Calculated properties

| Crystal | System | Method | Remark | Principal ¹¹⁹Sn hyperfine value (smallest in size) [MHz] | Principal ¹¹⁹Sn hyperfine value (middle in size) [MHz] | Principal ¹¹⁹Sn hyperfine value (largest in size) [MHz] |
|---|---|---|---|---|---|---|
| rutile SnO2 | aluminum–nitrogen defect pair (Al_Sn–N_O), charge -1, spin 1/2, about C2v symmetry, nucleus: Sn with 6 O at 2.04 to 2.07 Å, 4.78 Å from the atom with the most spin | HSE06 hybrid DFT | the isotropic part lacks core polarization | 30.8 | 30.9 | 33.2 |